First-principles data

Rb2CaNpO6 (space group Fm-3m) by r²SCAN -> avg. Bader vol. (Rb) 23.0 Å^3, avg. Bader vol. (Ca) 11.9 Å^3, avg. Bader vol. (Np) 12.8 Å^3, avg. Bader vol. (O) 15.3 Å^3
LaFeIrO₆ (space group P312, no. 149) by r²SCAN+U -> energy above the ground-state hull 10 meV/atom, density 6.66 g/cm^3, formation energy with SOC -1.941 eV per atom
CmO₂ (space group Fm3̄m, no. 225) by r²SCAN -> L* value 47, CIELAB a* -5, color parameter b* 14, chroma (C*ab) 15
L12 LuAl3 (space group Pm-3m) by r²SCAN -> atomic volume 18.0 Å^3/atom
Cm(SO₄)Cl (space group P2₁/c, no. 14) by r²SCAN -> enthalpy of formation -2.31 eV per atom
C₂H₈Li₂N₈O₈ (space group C2/c, no. 15) by r²SCAN+rVV10 -> mean Bader charge on lithium atoms 0.91 e, mean Bader charge on carbon atoms 1.55 e, mean Bader charge on oxygen atoms -0.93 e, mean Bader charge on nitrogen atoms -0.31 e, mean Bader charge on hydrogen atoms 0.62 e
YNiGe₃ (space group I4mm, no. 107) by r²SCAN -> avg. Bader vol. (Y) 16.0 Å^3, avg. Bader vol. (Ni) 14.6 Å^3, avg. Bader vol. (Ge) 19.4 Å^3
La₂Ir₂Sn (space group C2/c, no. 15) by r²SCAN -> La 5d contribution to N(EF) in states per eV per La atom 0.57, La 4f contribution to N(EF) in states per eV per La atom 0.068, Ir 5d contribution to N(EF) in states per eV per Ir atom 0.43, Sn 5s contribution to N(EF) in states per eV per Sn atom 0.029, Sn 5p contribution to N(EF) in states per eV per Sn atom 0.33
hexagonal close-packed titanium by r²SCAN -> nearest-neighbour Ti–Ti distance 2.87 Å
K2MnU3O11 (space group R-3c) by r²SCAN+U -> potassium electric field gradient (Vzz) 0.53 ×10²¹ V/m², EFG asymmetry parameter η at the K site 0.00, magnitude of CQ(K) 0.766 MHz, highest nuclear quadrupole resonance frequency of potassium 0.383 MHz, manganese electric field gradient (Vzz) 1.00 ×10²¹ V/m², EFG asymmetry parameter η at the Mn site 0.00
Mg14CoMnO16 (space group Pmmm) by HSE06 -> calculated band gap 3.68 eV
CrBON (space group Pmc2₁, no. 26) by r²SCAN shifted to the HSE06 gap -> calculated E_onset − Eg 0.25 eV, direct absorption onset at α = 10 μm⁻¹ 2.47 eV, direct absorption coefficient at 589 nm 0.00 per μm, ideal PCE at 0.5 μm absorber thickness (direct transitions only) 12.3 %